Task: estimate the DFT-r2SCAN result for LuCu4In(10-13) (#186).
Answer: surface formation energy 1.6 J m⁻²

Task: estimate the r2SCAN+rVV10 result for Ag2BeSiS4 (#7).
Answer: magnetization M 0.0 μB/atom

Task: estimate the DFT-r2SCAN result for distorted infinite-layer CaFeO2 (remark: without scattering by spins).
Answer: κ_lat along the a axis at 300 K from the phonon Boltzmann equation in r2SCAN 8.03 W/(m·K), phonon thermal conductivity along b at 300 K from r²SCAN Boltzmann transport calculations 8.03 W/(m·K), κL,c(300 K) from DFT (r2SCAN) + phonon BTE 4.88 W/(m·K), Tr(κL)/3 of the isotopically pure material at 300 K (BTE, r2SCAN functional) 7.01 W/(m·K) and maximum directional lattice thermal conductivity at 300 K from the Boltzmann transport equation with r2SCAN 8.03 W/(m·K)

Task: estimate the DFT-r2SCAN result for Mg3TeSe2 (#36).
Answer: r2SCAN electronic dielectric constant 4.53

Q: What does DFT-r2SCAN give for Ho2W2C3(2 0 -1) (#12)?
A: The surface formation energy is 2.3 J m⁻².

Task: estimate the DFT-r2SCAN result for ordered Hf0.5Zr1.5N(1 0 2) (#38).
Answer: surface formation energy 2.1 J m⁻²

Task: estimate the r2SCAN0 result for LaYO2(O2) (#8).
Answer: computed band gap 6.5 eV

Task: estimate the Boltzmann equation in r2SCAN result for ordered Hg0.5Zn0.5S (#160).
Answer: r2SCAN BTE coherent share of κ_lat at 300 K 5.94 %, κL,max/κL,min at 300 K (r2SCAN, BTE) 1.69, lowest principal lattice thermal conductivity at 300 K from the phonon Boltzmann equation with r2SCAN force constants 1.18 W/(m·K), mean phonon Γ/ω at 300 K (r2SCAN BTE) 4.58 % and Tr(κL)/3 (r2SCAN, T = 300 K) 1.7 W/(m·K)

Q: What does r2SCAN, from the Fermi surface give for Pd4S (#114)?
A: The directionally averaged Drude plasma energy is 2.64 eV.

Q: What does DFT-PBEsol give for the (112) surface of VPd6Al (P4/mmm)?
A: The vacuum work function is 5.0 eV.

Q: What does DFT-r2SCAN give for Nb3Si(1 3 0) (#82)?
A: The vacuum work function is 4.1 eV.

Task: estimate the Boltzmann equation in PBEsol result for ilmenite-type ZnSnO3 (#148) (temperature: 300).
Answer: directionally averaged lattice thermal conductivity κl at 300 K from the phonon BTE with PBEsol force constants 6.17 W/(m·K), phonon thermal conductivity κph in the direction where it is lowest, from the Boltzmann equation with the PBEsol functional at 300 K 5.28 W/(m·K), ratio of highest to lowest directional lattice thermal conductivity at 300 K from the Boltzmann transport equation with PBEsol 1.25, average fractional linewidth Γ/ω at T = 300 K from the phonon BTE with PBEsol force constants 2.50 % and ratio of off-diagonal to total phonon thermal conductivity at 300 K in a PBEsol BTE calculation 5.00 %

Task: estimate the r2SCAN+rVV10 result for Mg3Ta6O11 (#164).
Answer: elastic shear modulus 101 GPa and Young's modulus E 261 GPa

Task: estimate the DFT-r2SCAN result for Ca2Ru5Ga9 (#139).
Answer: bulk modulus B 136 GPa

Q: What does r2SCAN+rVV10 give for CdSn2As2(10-11) (#166)?
A: The surface formation energy is 0.5 J m⁻².

Q: What does DFT-r2SCAN give for ZnCN2 (#122)?
A: The maximum phonon frequency ω_max at the Gamma point (no NAC) is 2107 cm-1, the phonon frequency ω of the strongest Raman-active mode with 700 < ω < 1400 cm⁻¹ is 1344 cm-1, the Raman scattering efficiency of the strongest peak in the 700–1400 cm⁻¹ range is 212.5 10⁻⁹ per cm and steradian, the integrated intensity of the strongest Raman peak between 700 and 1400 cm⁻¹ relative to the whole spectrum is 56 % and the Raman efficiency summed over all non-longitudinal modes between 700 and 1400 cm⁻¹ is 238.1 10⁻⁹ per cm and steradian.

Q: What does DFT-r2SCAN give for MnTi3Se6 (#148)?
A: The magnetization M is 0.3 μB/atom.

Q: What does DFT-r2SCAN give for SrLaZnRuO6(1 1 0) (#216) (remark: may be polar)?
A: The surface formation energy is 2.5 J m⁻².

Q: What does DFT-r2SCAN give for ZnP (Pbca)?
A: The formation enthalpy is -0.3 eV per atom.

Q: What does r2SCAN+rVV10 give for CaY2Se2S2(1 0 -2) (#10)?
A: The surface formation energy is 0.8 J m⁻².

Q: What does DFT-r2SCAN give for KSi2N3 (#36)?
A: The magnetization M is 0.0 μB/atom.

Q: What does Ziman's formula (on r2SCAN's electron-phonon coupling, with PBEsol's spin-orbit correction) give for FeSi-type ReSi?
A: The phonon-limited TCR at 300 K (r2SCAN, including any SOC correction) is 0.364 % per K.

Q: What does ensemble Monte Carlo (on r2SCAN's valleys corrected by HSE06) give for wolframite InNbO4 (remark: with couplings borrowed from higher states)?
A: The drift velocity of electrons in an electric field of 300 kV/cm is 0.51 10⁷ cm/s.

Task: estimate the r2SCAN+rVV10 result for BaP4Te2 (#62).
Answer: κ_lat along the a axis at 300 K from the phonon Boltzmann equation in r2SCAN 0.92 W/(m·K), phonon thermal conductivity along b at 300 K from r²SCAN Boltzmann transport calculations 4.86 W/(m·K), κL,c(300 K) from DFT (r2SCAN) + phonon BTE 0.94 W/(m·K), phonon MFP at 50% of cumulative κL at 300 K from the Boltzmann transport equation with r2SCAN 18.0 nm, Tr(κL)/3 of the isotopically pure material at 300 K (BTE, r2SCAN functional) 2.27 W/(m·K) and relative weight of four-phonon processes in the scattering of heat-conducting phonons at 300 K (r2SCAN Boltzmann transport) 12.4 %